InAgTe<sub>2</sub> (Pmc2<sub>1</sub>, No. 26) / PBE / E<sub>f</sub> -0.28 eV/atom [measured: InAgTe2 (I-42d): formation enthalpy = -123 kJ/mol]
Al<sub>2</sub>Zn<sub>2</sub>Sr (I4/mmm, No. 139) / r²SCAN+rVV10 / E<sub>f</sub> -0.33 eV/atom
Li(NH3)I (Cmc21) / vdW-DF-cx / net magnetization 0.00 Bohr magnetons per atom
FePS (P2<sub>1</sub>/c, No. 14) / r2SCAN / largest principal effective mass of holes 5.005 m0 / splitting between the top two valence bands at the VBM 0.00 eV / complexity factor N<sub>v</sub>*K* for electrons 1.2